DFT results

We ran PET-OMAD-S (machine-learned potential) on orthorhombic GeSc₂SeTe₃ [Imm2, orthorhombic] (remark: without LO-TO splitting) and found that its highest optical phonon frequency at Γ is 232 cm-1.
We ran GGA-PBEsol on 1T-rhodium ditelluride [P3̄m1, trigonal] (biaxially strained by +2.4% in the (0001) plane, cell otherwise fixed) (remark: without LO-TO splitting) and found that its highest optical phonon frequency at Γ is 187 cm-1.
When monoclinic SnSi₂GeO₈ [C2, monoclinic] (+3.6% [010] uniaxial strain) is calculated with PET-OMat-S (machine-learned potential) (remark: without LO-TO splitting), the highest optical phonon frequency at Γ is 1061 cm-1.
When Ta3W5 [Pmmm] is calculated with MACE-MPA-0 (machine-learned potential) (remark: without LO-TO splitting), the highest optical phonon frequency at Γ is 193 cm-1.